First-principles data

HISS gives In substituting for Sn in Ca4SnP in P4/mmm (1 in 4) a density of states within about 0.4 eV of the Fermi level of 0.297 states/eV per atom.